| formula | symmetry | functional | mean atomic volume [Å³/atom] |
|---|---|---|---|
| Hg2SnSiP4 | Fmm2 | r2SCAN | 23.2 |
| Ca3SeO6 | R-3 | LAK | 12.4 |